First-principles data

MgSnO2 (space group Pmm2), Pmm2 order with 75% unlike pairs | PBE+D3(BJ) | E − E(Imma ordering) 11.90 meV/atom